PBE0-D3(BJ)/SMD//B3LYP-D4 with no outer waters run on the aqueous conversion of [Ru(NH3)(H2O)5]⁴⁺ (octahedral, triplet) to [Ru(NH3)(H2O)6]⁴⁺ (capped octahedral, singlet), balanced by liquid water (remark: not checked against measurements) finished: Gibbs energy change under standard-state conditions at 25 °C = 53.9 kJ mol⁻¹
optB88-vdW//rev-vdW-DF2 run on decomposition of surface-bound CH3CH2CH to surface-bound CH3CH2C and hydrogen adatom on Ir(211) (remark: not checked against measurements) finished: ΔE_rxn (species adsorbed separately) = -0.49 eV
transition-state theory on optB88-vdW//r²SCAN+rVV10 run on TiN (100), bare, reaction Ru(tmm)(CO)3 → Ru(tmm)(CO)2* + CO* (Ru(tmm)(CO)3 = tricarbonyl(trimethylenemethane)ruthenium) at a full inhibitor layer of pivalic acid (bound by tBuCOOH → C5H9O2* + ½ H2; 3.9 per nm²), less one molecule per cell,, lateral cell area 1.78 nm², under 10 Pa of gas (remark: not checked against measurements; from a constrained structure, not a true saddle; the product can fall back, so it assumes a further step that takes 1 s; with estimated vibrations) finished: log10 of the site-normalized net reaction rate in s⁻¹ at 150 °C, with competing channels neglected = -33.9, log10 of the site-normalized net reaction rate in s⁻¹ at 250 °C, with competing channels neglected = -30.1, log10 of the site-normalized net reaction rate in s⁻¹ at 350 °C, with competing channels neglected = -27.4
scalar-relativistic ωB97M-V run on pair of neutral P atoms in vacuum, lowest-energy electronic solution found, head-on encounter, energy as ECM (remark: not checked against measurements) finished: classical turning point at 1 eV = 1.472 angstrom, classical turning point at 3 eV = 1.430 angstrom, classical turning point at 10 eV = 1.324 angstrom, classical turning point at 30 eV = 1.154 angstrom, classical turning point at 100 eV = 0.877 angstrom, classical turning point at 300 eV = 0.626 angstrom
PBEsol ΔSCF on HSE06 geometries run on aluminum-doped HfO2/SiO2 on (001) silicon, Hf atom (bonded to 5 O at 1.99 to 2.14 Å; 2.6 Å into the amorphous HfO2 from the SiO2/HfO2 interface nearest the channel's lower face) in a stack (remark: atoms' shifts narrowly missed their lab check; one small model of the interface; a final state kept from drawing electrons into an empty level; the frozen core made Hf's shifts 21% too large in test molecules) finished: ΔEB(Hf 4f) referenced to the average line position inside the a-HfO2 layer = -0.08 eV, initial-state (IS) term of the Hf 4f core-level shift (CLS) with the mean line inside the amorphous HfO2 taken as zero = -0.18 eV, Hf 4f final-state shift vs. the mean BE inside the a-HfO2 layer = 0.10 eV
CCSD(T)//ωB97X-D3(BJ) run on dissociative (e,2e) ionization of gas-phase C2H5Br to CH3⁺ and neutral CH2Br, parent molecule: bromoethane finished: minimum energy thermochemically required for the reaction at 0 K = 13.61 eV
r2SCAN meta-GGA run on an O vacancy near the interface of amorphous Al2O3 on bixbyite In2O3(001), 5.1 Å into the amorphous Al2O3 from interface 2, total charge +1, reaction: H in the O vacancy → the vacancy + H on a nearby anion (remark: one path at one site in one model; an end point may not be fully relaxed; the end is hardly a minimum; the products have a lower arrangement; not checked against measurements) finished: backward barrier = 0.02 eV, ΔE_rxn = 2.62 eV
r²SCAN+rVV10 run on Ca-Ta co-doped wurtzite AlN with 4.17% Ca and 2.08% Ta on the cation sites, fully relaxed, single Al45Ca2TaN48 SQS finished: c-axis longitudinal speed of sound under open-circuit conditions = 10.30 km s⁻¹
HSE06 (relaxed in HSE06) run on interstitial H in amorphous In-Ga-Zn-O with an In:Ga:Zn atomic ratio of 2:2:1, model 3 (168 atoms/cell) (remark: a learned potential made the glass; not checked against measurements; the RPA puts such levels lower in energy) finished: charge transition level ε(+1/-1) below the CBM using the lowest-energy site of each charge state (-1 state restricted to the hydride) = -0.90 eV, trap depth below EC of the (+1/-1) level, with the energetically preferred site taken for each charge = -0.40 eV
r²SCAN+rVV10//rev-vdW-DF2 run on surface reaction chain-C6(ads) → CCCCC(ads) + C(ads) on the Al-terminated (110) surface of Al3Ta, chain-C6: a chain of bare carbon atoms (remark: the same calculation in rev-vdW-DF2 missed its lab check) finished: activation barrier relative to the adsorbed reactant = 1.49 eV
RPBE run on AlMo3 (space group No. 223), off-center substitutional H at the Mo site (remark: not checked against measurements) finished: relative formation energy of H (most stable site = 0) under extreme Mo-rich conditions, at which a native defect forms at no energy cost = 2.54 eV, relative formation energy of H (most stable site = 0) under extreme Al-rich conditions, at which a native defect forms at no energy cost = 1.91 eV, defect formation energy relative to the lowest-energy H site, with chemical potentials halfway between their extremes = 2.22 eV
r2SCAN meta-GGA run on amorphous In-Ga-Zn oxide (In:Ga:Zn = 3:1:2), In atom (bonded to 5 O; 3.40 Å from the defect) at interstitial H (charge -1; as H on metal; nearest metals In at 1.7 Å, Ga at 2.9 Å, In at 3.0 Å, In at 3.4 Å and In at 3.4 Å) (remark: such values missed their lab check, which had only other elements; a learned potential made the glass; usually not the lowest form at this charge) finished: ¹¹⁵In nuclear quadrupole coupling constant (C_Q) = -208 MHz, quadrupolar asymmetry = 0.10
HSE06 hybrid DFT run on B-Nb2O5, Si-on-O substitution, 8f position, CN = 2 (Nb), average neighbour distance 1.94 Å (remark: this charge state isn't settled) finished: minimum Si–O interatomic distance in charge state +6 = 1.76 angstrom, Si displacement from the ideal lattice site, charge state +6 = 2.13 angstrom, minimum Si–O interatomic distance in charge state +3 = 1.76 angstrom, Si displacement from the ideal lattice site, charge state +3 = 1.95 angstrom
harmonic transition-state theory on rev-vdW-DF2 run on reaction Ru(acac)* → Ru* + acac* on Ru/Si-terminated CsCl-type RuSi(110), acac: acetylacetonate (remark: this method missed its lab check on barriers) finished: log10(kf/s⁻¹) at 200 °C = 1.4, log10(kf/s⁻¹) at 300 °C = 3.4, log10(kf/s⁻¹) at 400 °C = 4.8, log10 of the reverse rate constant in s⁻¹ at 300 °C, per site at unit coverages = 10.6
r²SCAN+rVV10 run on short-circuited Mo(110)/Hf0.5Zr0.5O2(001)/Mo(110) capacitor with a polar Pca2_1 film, 8 cation planes thick, ordered alloy, bcc Mo strained to fit the film, abrupt single-domain model, polarization counted from cubic fluorite, with 1/2 O removed and 1/2 N added for each outermost cation at its top interface, polarized away from the top interface, planes counted from the interface that the polarization points away from (remark: not checked against measurements) finished: PDOS of cation plane 1 at the Fermi level = 0.079 per eV per cation, PDOS of cation plane 2 at the Fermi level = 0.0059 per eV per cation, PDOS of cation plane 3 at the Fermi level = 0.00040 per eV per cation, PDOS of cation plane 4 at the Fermi level = 3e-05 per eV per cation, PDOS of cation plane 5 at the Fermi level = 4.6e-05 per eV per cation, PDOS of cation plane 6 at the Fermi level = 0.00066 per eV per cation
ωB97M-V without VV10//ωB97X-D3(BJ) run on gaseous AlCl2, name: aluminium dichloride finished: total dipole moment = 1.70 D
HSE06 hybrid DFT run on interstitial carbon close to the interface of SiO2 with the (1-100) face of 4H-SiC, 0.9 Å into the 4H-SiC from interface 1, bonded to 3 C at charge +2, bonded to 3 C + 1 Si at charge -4 (remark: one site in one model; the defect moves or rebonds away from this site) finished: total spin magnetic moment (q = -4) = 0.00 μB, d(C–C), shortest bond of the C atom, q = -4 = 1.533 angstrom, IAO-based partial atomic charge on C at total charge -4 = -0.27 e
r²SCAN+rVV10 run on Si(111), with one H on each top Si atom, etch step (*Si)SiH(OH)2 + HCl(g) → *SiH + SiHCl(OH)2(g) (HCl breaking the last Si-Si back bond), 1.15 nm² cell finished: length of the new silicon–hydrogen bond in the reaction product = 1.50 angstrom
r2SCAN meta-GGA run on ScAl7N8 (space group Cm), interstitial Cr, an ordered alloy (remark: a lower state may be missing) finished: unpaired electron count at charge +4 = 2, unpaired electron count at charge +3 = 3, unpaired electron count at charge +2 = 2, unpaired electron count at charge +1 = 1, unpaired electron count at charge 0 = 0.0, unpaired electron count at charge -1 = 3
ωB97M-V/SMD//B3LYP-D4 run on hydrolysis of the Ge–Ge bond in the SiGe cluster model Ge(GeH3)(SiH3)(OH)-GeH3 in aqueous solution, 3 additional explicit water molecules, pure water, direct pathway without an adduct (remark: this method missed its lab check) finished: ΔG(separated reactants → reactant complex) at 25 °C = 16.1 kJ mol⁻¹, Gibbs energy of the transition state relative to the separated reactants (Ge-O forms, Ge-Ge breaks and H transfer, 25 °C) = 144.9 kJ/mol, ΔGPC relative to isolated reactants (T = 25 °C) = 14.1 kJ mol⁻¹
r2SCAN meta-GGA run on a regular O atom near the interface of amorphous SiO2 on amorphous InGaZnO4, 1.2 Å into the amorphous InGaZnO4 from interface 2, total charge +1, reaction: O-H → H on another O, sought towards the channel's middle (remark: one path at one site in one model; only H's modes are counted; not checked against measurements) finished: ZPE correction to Ea,fwd with ordinary hydrogen (protium) = -0.145 eV, zero-point energy correction to the forward activation energy, with deuterium = -0.102 eV, ΔE_ZPE,rev (H) = -0.148 eV, ZPVE correction to the reverse reaction barrier with D = -0.105 eV, zero-point energy correction to the reaction energy, with hydrogen = 0.003 eV, difference in zero-point energy between products and reactants, with deuterium = 0.002 eV
r²SCAN+rVV10 run on OH- and NH-terminated β-Si3N4(0001) (6.0 OH/nm², 6.0 NH/nm²), reaction N-H* + Hf(OiPr)4 → N-Hf(OiPr)3* + iPrOH (Hf(OiPr)4 = tetraisopropoxohafnium), lateral cell area: 1.50 nm² (remark: this method missed its lab check on barriers; a lower path may exist; the slab has a lower form) finished: activation energy from the adsorbed state = 1.19 eV, TS energy relative to separated reactants = -0.53 eV
rev-vdW-DF2//r²SCAN+rVV10 run on AlMe3 adsorbed on chlorinated monoclinic HfO2(-111), with 2.3 terminal Cl and 6.9 bridging Cl per nm², coverage 0.76 per nm², intact (remark: not checked against measurements; counts from the monomer, though the vapour can be largely dimers) finished: electronic adsorption energy ΔE_ads, exothermic negative = -0.53 eV
r²SCAN+rVV10 run on non-crystalline Si4O5N2, one CH4 molecule, static structure, most stable location in one simulation box, center-to-nearest-atom distance in undisturbed glass: 2.63 Å, shortest contact: H···O 2.17 Å (remark: a learned potential made the glass) finished: q_Bader(molecule) = 0.00 e, maximum intramolecular bond length d_max = 1.092 angstrom, maximum displacement magnitude among the glass matrix atoms = 0.25 angstrom, ΔE_strain of the amorphous host = 0.13 eV